First-principles data

| formula | symmetry | functional | mean on site force constant (Pb) [N/m] | mean on site force constant (I) [N/m] | mean on site force constant (Br) [N/m] |
|---|---|---|---|---|---|
| PbIBr | Pnma | r2SCAN+rVV10 | 42 | 41 | 51 |